{"compound": "monoclinic zirconia", "system": "N–C defect pair (NO–CO), charge 0, spin 1/2, on the O site with 4 Zr at a mean 2.21 Å and the O site with 3 Zr at a mean 2.09 Å, about C1 symmetry, nucleus: Zr with 6 O at 2.07 to 2.31 Å and 1 C at 2.41 Å, 3.69 Å from the atom with the most spin", "method": "DD-PBE0 on HSE06 geometries", "remark": "this charge is never the stable one; the isotropic part lacks core polarization", "Zr-91 spin-dipolar hyperfine constant A_dip (A∥ = A_iso + 2A_dip) [MHz]": -6.01}
{"compound": "HfZrO4", "space_group": "Pc", "system": "C on O's site next to Mg on Hf's site, polar orthorhombic phase, Hf and Zr in alternate (001) planes, charge -1, spin 1/2, on the O site with 2 Hf and 1 Zr at a mean 2.11 Å, about C1 symmetry, nucleus: Zr with 7 O at 2.02 to 2.28 Å and 1 C at 2.54 Å, 2.54 Å from the atom with the most spin", "method": "r2SCAN on HSE06 geometries", "remark": "the isotropic part lacks core polarization; in a test radical the isotropic part was over 25% off the all-electron value", "Zr-91 spin-dipolar hyperfine constant A_dip (A∥ = A_iso + 2A_dip) [MHz]": -1.19}
{"compound": "zircon-type ZrSiO4", "system": "P incorporated on the Si sublattice (PSi), charge -2, spin 1/2, about C1 symmetry, nucleus: Zr with 8 O at 2.10 to 2.34 Å, 3.1 Å from the atom with the most spin", "method": "DD-PBE0 on HSE06 geometries", "remark": "this charge is never the stable one; the isotropic part lacks core polarization", "Zr-91 spin-dipolar hyperfine constant A_dip (A∥ = A_iso + 2A_dip) [MHz]": -1.20}